amorphous SiO2 after drying, with 1.4 free OH/nm² and exposed, strained Si centers, C atom (in C4H10Al; bonded to 3 H and C; one of 2 alike) of reacted AlEt3 (split into C4H10Al (on O) and C2H5 (on Si)), θ = 0.69 nm⁻²
functional: HSE06 ΔSCF on r²SCAN+rVV10 geometries
remark: its lab check passed, but had no case like this; one small patch, and a learned potential made the glass; the surface is metastable, as it has a lower form; other products may be lower
C 1s binding energy (referenced to the vacuum level of the adsorbate-free surface, calibrated to one measured line): 290.11 eV